With B3LYP-D4/C-PCM, we obtain for the second intermediate that forms as HF cleaves the Si–N bond of an aqueous SiF3-NHSiH3 cluster representing silicon nitride (1 further explicit water, etchant at 1 mol/L, associative path; at this point: adduct) a Si-N bond distance (bond to the leaving group) of 1.928 angstrom.